With r²SCAN+D3(BJ), we obtain for tin replacing antimony in tetragonal Al4As3Sb [I-42m] (1 in 4) (remark: doubtful: it includes the strain energy of another functional's geometry) a ΔE_sub of 1.61 eV.

Calculations on a (100) thin film of Pt3Ni (about 8 Å thick, with V for the outermost Ni) with DFT (PBEsol) yield a WF of 5.40 eV.

Calculations on monoclinic Sn3Bi12S19Cl2 [Cm] (close pair) with LAK (remark: doubtful: it includes the strain energy of another functional's geometry) yield a pair interaction energy (negative = attractive) of 0.156 eV.

With r2SCAN meta-GGA, we obtain for tetragonal mercury selenide [P42/mnm] a computed E_LUMO − E_HOMO of 0.000 eV.

Calculations on TaCo3 [P63/mmc] with PBEsol+DMFT yield a largest persistent d-electron local moment in the paramagnet of 0.213 Bohr magnetons, an instantaneous d-shell moment (maximum over sites) of 1.441 Bohr magnetons and a quasiparticle mass renormalisation of 1.472.

Calculations on the (110) facet of cubic ScNi [Pm-3m] (8.8 Å film) with HSE06 hybrid DFT yield a computed energy gap of 0.00 eV.

With DFT-LDA, we obtain for the (110) surface of CrMn2Co [P4/mmm] (8.1 Å film) (remark: doubtful: it includes the strain energy of another functional's geometry) a γ_surf of 3.10 J m⁻².

With MACE-MPA-0 (machine-learned potential), we obtain for PdNiCu [I4mm] (remark: without LO-TO splitting) a top zone-centre optical mode of 221 cm⁻¹.

With vdW-DF-cx, we obtain for antimony replacing gold in tetragonal Nb3Au2 [I4/mmm] (1 in 10) (remark: doubtful: it includes the strain energy of another functional's geometry) a ΔE_sub of 0.50 eV.

With r2SCAN meta-GGA, we obtain for the (10-10) facet of hexagonal Y3AuAl3Ge2 [P-62m] (6.0 Å film) a mean nearest-neighbour distance of 2.768 Å, a separation of the film's two opposite outermost atomic planes of 4.956 Å and a separation of the closest pair of atoms of 2.670 Å.

With rMS-RPBEl, we obtain for selenium replacing antimony in cubic AuSnSb [P213] (1 in 8) (remark: doubtful: it includes the strain energy of another functional's geometry) a ΔE_sub of 0.05 eV.

Calculations on a neutral mercury vacancy (site 2 of 2) in monoclinic Cd3Hg2ZnTe6 [Pm] (24-atom cell, from the pure elements) with optB88-vdW (remark: doubtful: it includes the strain energy of another functional's geometry) yield a defect formation energy of 1.84 eV.

Calculations on the (10-10) facet of hexagonal Ti3Ni3Ge2Si [P-62m] (5.3 Å film) with HSE06 hybrid DFT yield a computed energy gap of 0.00 eV.

Calculations on In substituting for Ga (10-fold site) in YRuGa3 [Pm-3m] (1 in 18) with HISS yield a near-Fermi-level density of states (DOS, window half-width ≈ 0.4 eV) of 0.304 states/eV per atom.

Calculations on triclinic Zn3CdGe4N8 [P1] with HSE06 hybrid DFT yield an atomic volume of 11.8 Å^3/atom.

With SevenNet-0 (machine-learned potential), we obtain for orthorhombic Ag3SeF2 [Immm] (remark: doubtful: it relaxed to a cell whose proportions differ from the given one's by over 8%) a K0 of 51 GPa.